Simulation summary

- N incorporated in place of trivalent Si (bonded to three Si) near the interface of the SiO2/Si(001) stack, distance from interface 2 into the Si: 0.8 Å: HISS (remark: one site in one model; not checked against measurements) passivation reaction energy (negative if exothermic) exchanging atoms with N2 molecules and Si (Fermi level at mid-gap of Si) -0.56 eV
- a Si dangling bond (backed by two Si and one Ge) with N in place of the Si near the interface of SiO2 on Si0.5Ge0.5(001) strained to Si, 0.8 Å into the Si0.5Ge0.5 from interface 2: r2SCAN (remark: one site in one model; not checked against measurements) passivation reaction energy (negative if exothermic) exchanging atoms with N2 molecules and Si (Fermi level at mid-gap of Si0.5Ge0.5) -0.26 eV